Simulation summary

In$_2$S$_3$ in I4$_1$/amd, Hf at the In position (Hf$_{In}$) by a hydrogen-like model (on r²SCAN's band mass) (remark: a hydrogen-like estimate) → HSE06 depth of the defect's deepest level from the nearer band edge 0.02 eV, HSE06 depth of the Hf donor level below the CBM 0.02 eV